First-principles data

According to DFT (LDA), ordered Hf0.5Zr0.5Cl4 in P2, monoclinic (remark: doubtful: it includes the strain energy of another functional's geometry) has an E_mix (ref. ZrCl4 and HfCl4, both P2/c) of -0.091 meV/atom.